DFT results

Task: estimate the r2SCAN+rVV10 result for the ordered In0.25Al0.75As(100) surface (space group P-43m).
Answer: E_surf 1.16 J m⁻²

Q: What does DFT (r2SCAN) give for the LaMg5Sb9Se9S11(11-1) surface (space group Cm)?
A: The E_surf is 0.21 J m⁻².

Task: estimate the DFT (r2SCAN) result for the Li2Al4NbVN8(103) surface (space group P21).
Answer: E_surf 1.90 J m⁻²

Task: estimate the DFT (r2SCAN) result for the Fe8Co7Ni(211) surface (space group Pm-3m).
Answer: E_surf 2.80 J m⁻²

Q: What does DFT (r2SCAN) give for the Sc3B4O(10-14) surface (space group P63/mmc)?
A: The E_surf is 2.35 J m⁻².

Task: estimate the r2SCAN+U result for the Cu3AuO2(321) surface (space group I4132) (remark: may be polar).
Answer: E_surf 0.94 J m⁻²

Task: estimate the DFT (r2SCAN) result for the AgAl3As2Se2(001) surface (space group P-4m2).
Answer: E_surf 0.34 J m⁻²

Task: estimate the DFT (r2SCAN) result for the BaMg3Ag2(21-30) surface (space group P6/mmm).
Answer: E_surf 0.72 J m⁻²

Q: What does r2SCAN+rVV10 give for the In3Al2BiSb4(0001) surface (space group R3m) (remark: may be polar)?
A: The E_surf is 0.65 J m⁻².

Q: What does DFT (r2SCAN) give for the (100) surface of TiSnF6 (space group P1) (remark: may be polar)?
A: The E_surf is 0.27 J m⁻².

Task: estimate the DFT (r2SCAN) result for the Ba2Pd(111) surface (space group Fd-3m).
Answer: E_surf 0.36 J m⁻²

Task: estimate the DFT (r2SCAN) result for the (010) surface of AlNbO3 (space group Pca21).
Answer: E_surf 1.65 J m⁻²

Task: estimate the DFT (PBEsol) result for the Mo3Tc4RuAl2(001) surface (space group P4/mmm).
Answer: E_surf 2.47 J m⁻²

Q: What does DFT (r2SCAN) give for the (110) surface of HgGa2O4 (space group Pnma)?
A: The E_surf is 0.99 J m⁻².

Task: estimate the DFT (r2SCAN) result for the CoAl(BO3)2(10-17) surface (space group R-3) (no spin) (remark: may be polar).
Answer: E_surf 1.90 J m⁻²

Task: estimate the DFT (PBEsol) result for the (0001) surface of Cs6CdTl6Ge6 (space group R-3) (remark: perhaps lowered by a distortion).
Answer: E_surf 0.18 J m⁻²